Computed values

Crystal	System	Method	Mean length of the bonds involved in the stretch [Å]
low-cristobalite SiO<sub>2</sub>(101) (single-silanol coverage: 4.9 nm⁻²)	band of the O-H stretch of OH bonded to Si (2 modes per cell) at the reacting site before the step O-H* + SiMe2(NMe2)2 → O-SiMe2(NMe2)* + HNMe2, slab model with a cell area of 1.6 nm²	GGA-PBEsol	0.979